{"formula": "PmRb3F6", "sg": "P21/c, No. 14", "xc": "r²SCAN shifted to the HSE06 gap", "remark": "4f levels left out", "E_onset (direct absorption, α = 1/μm) [eV]": 8.35, "computed absorption onset relative to the band gap [eV]": 0.05, "E_onset (direct absorption, α = 10/μm) [eV]": 9.42, "optical absorption coefficient for vertical transitions at a wavelength of 589 nm [per μm]": 0.00, "limiting efficiency of a 0.5-micrometre-thick solar cell based on the direct absorption spectrum [%]": 0.0}